crystal & symmetry & functional & result \\
\hline
Ta5Ru6Cu & Immm & r²SCAN & R(450 nm) 57 %; R(550 nm) 52 %; R(633 nm) 51 %; R(650 nm) 51 % \\
C₈H₇BrO₃ & C2/c & r²SCAN+rVV10 & d_NN(H–O) 0.99 Å; d_NN(C–H) 1.08 Å; d_NN(C–O) 1.23 Å; nearest-neighbour spacing d(C–C) 1.38 Å; d_NN(C–Br) 1.90 Å \\
ScZrRu₂ & Fm3̄m & r²SCAN & avg. Bader vol. (Sc) 9.9 Å^3; avg. Bader vol. (Zr) 13.2 Å^3; avg. Bader vol. (Ru) 22.0 Å^3 \\
In₃UBr₂Cl₆ & C2/m & r²SCAN+U & magnitude of the U spin magnetic moment with spin-orbit coupling 2.54 μB \\
ScCoRhSi₂ & I4̄m2 & r²SCAN & heat of formation -0.9 eV atom⁻¹ \\
BiMnWO₆ & Cc & r²SCAN+U & d_NN(W–O) 1.82 Å; d_NN(Mn–O) 1.91 Å; d_NN(Bi–O) 2.23 Å \\
CoRu₇ & P6̄m2 & r²SCAN & d_NN(Co–Ru) 2.59 Å; nearest-neighbour spacing d(Ru–Ru) 2.61 Å \\
Ca₂FeSbO₆ & I4/m & r²SCAN+U & electron effective mass m* 1.80 m0 \\
NaZr2(AsO4)3 & R-3c & r²SCAN shifted to the HSE06 gap & direct absorption edge (α = 1 μm⁻¹) 6.45 eV; calculated offset of the absorption onset above the band gap 0.48 eV; direct absorption edge (α = 10 μm⁻¹) 6.85 eV; absorption coefficient at 589 nm from direct transitions 0.00 per μm; ideal solar conversion efficiency of a 0.5 micron thick PV cell without phonon-assisted absorption 0.0 % \\
Ag₅(PO₄)Se & P4/nmm & r²SCAN & selenium 4p occupation number per atom 4.7; barycentre of the filled part of the Se 4p band referenced to the valence band edge E_v -3.27 eV \\
Ba2FeO3F & P4/nmm & r²SCAN+U & d_NN(Fe–O) 1.91 Å; d_NN(Ba–O) 2.68 Å; d_NN(Ba–F) 2.74 Å \\
LaFeC₂ & Cc & r²SCAN & magnetization M 0.0 Bohr magnetons per atom \\
Cs3RbH4 & I4/mmm & r²SCAN+rVV10 & E_above_hull 11 meV/atom; crystal binding energy relative to isolated atoms 1.85 eV atom⁻¹; theoretical density 3.37 g/cc \\
La₂Pd₂Al & C2/c & r²SCAN & ε_2 at 3 eV excluding the intraband (Drude) term 8.6; ε_2 at 5 eV excluding the intraband (Drude) term 7.6 \\
Zr₆TiSb₂ & P6̄2m & r²SCAN & unscreened Drude ħω_p 1.53 eV; minimum Drude plasma frequency over polarization directions 1.40 eV; energy of the lowest plasmon mode 16.71 eV; −Re(ε)/Im(ε) at a wavelength of 633 nm 0.25; solar absorptance α_s (opaque) 42 %; luminous transmittance of a 10 nm thick film 26 % \\
LaYRh₂Ge₄ & Immm & r²SCAN & resistivity–mean free path product along the worst axis 73.8 ×10⁻¹⁶ Ω m² \\
FrFe(CO₃)₂ & R3̄ & r²SCAN+U & density of states effective mass for electrons 13 m0; effective DOS N_c (T = 300 K) 1.1e+21 per cm³; energy offset of the next same-spin conduction band 0.04 eV; m_h* 5.3 m0; DOS effective mass m*_DOS (holes) 7.1 m0; effective density of states in the valence band at room temperature 4.7e+20 per cm³ \\
Ba₅RhBr₅ & C2/m & r²SCAN+rVV10 shifted to the HSE06 gap & index of refraction at 589 nm along a principal axis tilted 3° from b 2.00; principal refractive index at 589 nm (axis inclined 38° to c) 2.27; refractive index at 589 nm for light polarized at 20° to a 2.51 \\
BaMgSnSb2 & Cmc21 & r²SCAN+rVV10 & zz component of the Ba electric-field-gradient tensor in its principal axis system 2.19 ×10²¹ V/m²; quadrupole asymmetry parameter for barium 0.90; modulus of the barium nuclear quadrupole coupling e²Qq/h 12.5 MHz; highest Ba NQR frequency 7.04 MHz; zz component of the Mg electric-field-gradient tensor in its principal axis system 0.57 ×10²¹ V/m²; quadrupole asymmetry parameter for magnesium 0.29 \\
Ta₂Rh₃Zn & P3̄m1 & r²SCAN & Re ε_r at 633 nm wavelength 3.7; absorptive part ε_2 of the complex permittivity for 633 nm light 19 \\
Ca₂Pt₄Si₃Sb & P4̄m2 & r²SCAN & width of the energy range where the principal components of Re ε differ in sign 0.00 eV; mean imaginary part of the interband dielectric function from 800 to 2500 nm 33 \\
NbRhTe₂ & P2₁/c & r²SCAN+rVV10 & rhodium 4d occupation number per atom 8.3; DOS-weighted average of E − E_F over occupied Rh 4d states -2.96 eV; niobium 4d occupation number per atom 4.2; DOS-weighted average of E − E_F over occupied Nb 4d states -2.62 eV; tellurium 5s occupation number per atom 1.8; DOS-weighted average of E − E_F over occupied Te 5s states -11.60 eV \\
SrRh₂Zn₃ & P6/mmm & r²SCAN & plasma energy ħω_p 2.85 eV; Fermi-surface rms average of v_F 5.04 ×10⁵ m/s; ρλ 32.1 ×10⁻¹⁶ Ω m²; smallest principal plasma frequency 2.54 eV; highest plasma frequency ω_p in any direction 3.39 eV; ρλ product along the best axis 25.0 ×10⁻¹⁶ Ω m² \\
Y₆O₅F₈ & P2₁/c & HSE06 & calculated smallest direct band-gap energy E_g,dir 6.86 eV; bandgap calculated with spin–orbit coupling (SOC) 6.79 eV \\